Computed values

Compound	Symmetry	Functional	Result
tetragonal CH₂N₄O	P4₁2₁2, No. 92	r2SCAN+rVV10	mean Bader atomic volume of carbon 3.9 Å³; mean Bader atomic volume of hydrogen 2.2 Å³; mean Bader atomic volume of oxygen 17.8 Å³; mean Bader atomic volume of nitrogen 13.1 Å³
triclinic C₁₈H₁₇NO₃S	P-1, No. 2	r2SCAN+rVV10	hull distance 216 meV/atom; cohesive energy Ec 5.01 eV per atom; mass per unit volume 1.49 g cm⁻³
AgRh2F11	I4/mcm	DFT-HSE06	calculated lowest direct bandgap 1.16 eV
monoclinic SnTi₂Ca₂O₈	C2/m, No. 12	DFT-r2SCAN	bandgap (r2SCAN, SOC not included) 3.45 eV
rhombohedral Np₃PaRb₃S₈	R-3m, No. 166	r2SCAN+rVV10 shifted to the HSE06 gap	calculated onset energy in excess of the band gap Eg 0.21 eV; photon energy at which the direct absorption coefficient reaches 10 μm⁻¹ 2.14 eV; α at 589 nm (direct transitions only) 6.3 per μm; theoretical maximum power conversion efficiency of a 0.5 μm thick solar cell from direct absorption 26.9 %
hexagonal Ga₂IrBa	P6₃/mmc, No. 194	DFT-r2SCAN	bulk modulus B 75 GPa
tetragonal Zn₂Ag₄Sr	I4/mmm, No. 139	DFT-r2SCAN	Vzz at the Zn nucleus 0.26 ×10²¹ V/m²; EFG asymmetry parameter η at the Zn site 0.00; absolute value of the nuclear quadrupole coupling constant of zinc 0.773 MHz; Zn NQR frequency ν_NQR (highest line) 0.232 MHz
hexagonal Sn₃Au₆Ca₂	P-62m, No. 189	DFT-r2SCAN	5d-projected electron count per Au site in the occupied bands 9.7; DOS-weighted average of E − EF over occupied Au 5d states -4.79 eV; 5s-projected electron count per Sn site in the occupied bands 1.6; DOS-weighted average of E − EF over occupied Sn 5s states -7.94 eV; 5p-projected electron count per Sn site in the occupied bands 3.3; DOS-weighted average of E − EF over occupied Sn 5p states -3.38 eV